Computed values

beryllium hypophosphite (Be(H2PO2)2) (P41212), lithium interstitial, equilibrated with the crystal's decomposition phases by r2SCAN+rVV10 with HSE06 band edges (remark: further charges may be stable) -> defect formation energy ΔHD,q (q = +1, EF = EV) -2.04 eV
In2Se2S (C2/m), sulfur-on-indium antisite, 4i site, fractional coordinates 0.12, 0, 0.44, growth regime where this defect forms most readily by r2SCAN+rVV10 with HSE06 band edges (remark: The perfect crystal gains by a distortion that a defect or a carrier set off in another calculation, so it is probably unstable at 0 K, and these numbers are for the undistorted form) -> defect formation energy ΔHD,q (q = +3, EF = EV) 1.48 eV, defect formation energy ΔHD,q (q = +2, EF = EV) 0.92 eV, defect formation energy ΔHD,q (q = +1, EF = EV) 0.52 eV, defect formation energy ΔHD,q (q = 0, EF = EV) 1.39 eV, defect formation energy ΔHD,q (q = -1, EF = EV) 2.41 eV